First-principles data

interfacial Si vacancy (V_Si) at SiO2/Si(001), model 3, 8.8 Å on the Si side of interface 2, site bonded to 4 Si atoms by HISS (remark: one site in one model; shallow levels aren't counted; the defect moves or rebonds away from this site) -> thermodynamically stable charge state with the Fermi level at the Si valence band maximum 1 e, stable defect charge at the n-type limit of the Si gap (EF = E_CBM) -1 e
nitrogen vacancy (V_N) in the vicinity of the Si4O5N2/Si(001) interface, 1.7 Å from interface 1 in a-Si4O5N2, coordinated by 3 Si by r2SCAN meta-GGA (remark: one site in one model; shallow levels aren't counted) -> thermodynamically stable charge state with the Fermi level at the Si valence band maximum 1 e, stable defect charge at the n-type limit of the Si gap (EF = E_CBM) -1 e
nitrogen vacancy (V_N) in the vicinity of the Si3N4/Si(001) interface, 2.3 Å from interface 2 in a-Si3N4, coordinated by 3 Si by TASK (remark: one site in one model; shallow levels aren't counted; includes a wider rearrangement of the stack; probably a metastable form) -> thermodynamically stable charge state with the Fermi level at the Si valence band maximum 1 e, stable defect charge at the n-type limit of the Si gap (EF = E_CBM) -1 e
near-interface V_O in a HfO2/SiO2/Si(001) heterostructure, 0.1 Å into the amorphous HfO2 from interface 2, the first interface of SiO2 with HfO2, at a site bonded to 2 Hf + 1 Si by TASK (remark: one site in one model; shallow levels aren't counted; a nearby site is lower; a lower state of another sort isn't counted; the defect moves or rebonds away from this site; includes a wider rearrangement of the stack; a lower structure may be missing) -> thermodynamically stable charge state with the Fermi level at the Si valence band maximum 2 e, stable defect charge at the n-type limit of the Si gap (EF = E_CBM) 0.00 e